First-principles data

## monoclinic In6AlGa3P4As6 [Pm, no. 6]
MACE-MPA-0 (machine-learned potential) results
heat of formation: -0.3 eV atom⁻¹

## monoclinic Ga3N2P (100) surface [C2, no. 5], thickness t = 10.1 Å
DFT (PBEsol) results
γ_surf: 1.0 J/m²

## orthorhombic YTiNO2 [I212121, no. 24], S_N, site fraction 1/8
r2SCAN meta-GGA results
cell parameter a: 5.525 Å
length of lattice vector b: 5.597 Å
c-axis length: 7.669 Å
mean dopant–neighbour distance over the 2 closest atoms: 2.286 Å
per-atom volume change ΔV/V0: 3.246 %

## hexagonal Ca2Cu3Zn (10-10) surface [P63/mmc, no. 194], thickness t = 4.6 Å
WC results
remark: doubtful: it includes the strain energy of another functional's geometry
γ_surf: 1.0 J/m²

## cinnabar-phase CdTe, Rh_Cd, site fraction 1/12
MACE-MPA-0 (machine-learned potential) results
energy of substitution: 1.6 eV

## monoclinic Y6As3TeS2 [C2/m, no. 12], V_As^× (site 1 of 2), 36-site supercell, all Δμ = 0 relative to the elemental phases
PET-MAD-S 1.6 (machine-learned potential) results
E_form: 3.7 eV

## hexagonal Ti3Ni3Ge2Si (10-10) surface [P-62m, no. 189], thickness t = 5.3 Å
r2SCAN meta-GGA results
workfunction: 3.7 eV

## tetragonal HfZrSn2S8 [I-4m2, no. 119], V_Sn^× (site 1 of 2), 24 atoms/cell
GW (G0W0@r2SCAN) results
computed widest gap in the density of states around EF: 1.091 eV
computed energy of the lowest unoccupied state relative to the highest occupied state: 1.091 eV

## tetragonal La2Ni2Ga (100) surface [P4/mbm, no. 127], thickness t = 3.6 Å
DFT (PBEsol) results
γ_surf: 1.1 J/m²

## Ba2Pt8As [Cm], neutral Ba vacancy, 33-atom cell
r2SCAN meta-GGA results
near-Fermi-level density of states (DOS, window half-width ≈ 0.4 eV): 0.539 states/eV per atom

## MgHfPt2SbAs [Fdd2]
LAK results
remark: doubtful: it includes the strain energy of another functional's geometry
ΔE_mix vs. I-42d MgHfPt2Sb2 and I-42d MgHfPt2As2: 16.99 meV atom⁻¹

## hexagonal KZnSb (11-20) surface [P-6m2, no. 187], thickness t = 9.0 Å
DFT-LDA results
E_vac − E_VBM: 3.7 eV

## orthorhombic TaIr [Pmma, no. 51], Au_Ir (site 1 of 2), site fraction 1/12
optB86b-vdW results
remark: doubtful: it includes the strain energy of another functional's geometry
energy of substitution: 1.2 eV

## monoclinic K3NaAu2As2 [Pm, no. 6]
r2SCAN meta-GGA results
heat of formation: -0.6 eV atom⁻¹

## orthorhombic MgHOF [Pnma, no. 62], N_O, site fraction 1/8
r2SCAN meta-GGA results
remark: doubtful
computed widest gap in the density of states around EF: 2.667 eV

## InSb2Se [P-1], (010) surface, 13.9 Å film
DFT (PBEsol) results
γ_surf: 0.1 J/m²

## TaRu2Ge, (100) surface slab, ~8 Å thick, indexed on the ordered crystal's axes, outermost Ru replaced by Os
optB88-vdW results
workfunction: 4.6 eV

## hexagonal Zr4C2SbS [P-6m2, no. 187]
DFT (PBEsol) results
computed VBM–CBM gap: 0.0 eV

## tetragonal NiTaO4 (110) surface [I41md, no. 109], thickness t = 9.3 Å
HSE06 hybrid DFT results
average distance from each atom to its closest neighbor: 1.880 Å
separation of the film's two opposite outermost atomic planes: 9.018 Å
minimum distance between any two atoms: 1.851 Å

## Ag6GeSO8 [I41/amd], Pb substituting for Ag (4-fold site), 1 in 12
DFT-LDA results
remark: doubtful: it includes the strain energy of another functional's geometry
energy of substitution: -1.5 eV

## hexagonal YCu3Al2 [P6/mmm, no. 191], N_i^×, 36 atoms/cell
DFT-LDA results
near-Fermi-level density of states (DOS, window half-width ≈ 0.4 eV): 0.422 states/eV per atom

## monoclinic CaH4SeO6 [C2/c, no. 15], V_H^× (site 1 of 2), 24-site supercell, all Δμ = 0 relative to the elemental phases
MACE-MPA-0 (machine-learned potential) results
E_form: 3.3 eV

## tetragonal Ca4Mg (110) surface [I4/m, no. 87], thickness t = 13.6 Å
HSE06 hybrid DFT results
computed VBM–CBM gap: 0.0 eV

## monoclinic Pt4SSe5Te2 [Pm, no. 6], S_Pt^× (next to 4 Se and 2 Te), 24 atoms/cell
r2SCAN+rVV10 results
near-Fermi-level density of states (DOS, window half-width ≈ 0.4 eV): 0.233 states/eV per atom

## monoclinic ZnPb2SnSe2S2 [P21/m, no. 11]
DFT (PBEsol) results
average distance d_avg from Zn to the 6 nearest atoms: 2.796 Å

## Pb3S2Se [P21/m]
WC results
remark: doubtful
conduction-band effective mass: 0.13 m₀

## monoclinic GaAlNSb (010) surface [Cc, no. 9], thickness t = 11.2 Å
optB88-vdW results
remark: doubtful: it includes the strain energy of another functional's geometry
γ_surf: 0.6 J/m²

## tetragonal La2O [P4/mmm, no. 123], H_i^×, 24 atoms/cell
MS-B86bl results
near-Fermi-level density of states (DOS, window half-width ≈ 0.4 eV): 0.837 states/eV per atom

## Fe2Pt2Pd5 [C2/m], (001) surface, 7.8 Å film
PBEsol+DMFT results
maximum long-time d-shell magnetic moment in the paramagnetic phase: 3.041 μB
maximum instantaneous local moment of a d shell: 3.147 μB

## triclinic ScInF4 [P-1, no. 2], Ti_Sc, site fraction 1/6
DFT-LDA results
computed energy of the lowest unoccupied state relative to the highest occupied state: 0.234 eV

## orthorhombic TiPdP (001) surface [Pnma, no. 62], thickness t = 7.3 Å
HSE06 hybrid DFT results
computed VBM–CBM gap: 0.0 eV

## Na2BeGeSe4 [I-4], Al substituting for Ge, 1 in 4
r2SCAN meta-GGA results
energy of substitution: -0.5 eV